We ran HSE06 on a substitutional Mn impurity at the Ti site in rhombohedral barium titanium oxide and found that its nearest-neighbour Mn–O distance, charge state +3 is 1.82 Å, its Mn displacement from the ideal lattice site, charge state +3 is 0.20 Å, its nearest-neighbour Mn–O distance, charge state +2 is 1.85 Å, its Mn displacement from the ideal lattice site, charge state +2 is 0.31 Å, its nearest-neighbour Mn–O distance, charge state +1 is 1.82 Å and its Mn displacement from the ideal lattice site, charge state +1 is 0.26 Å.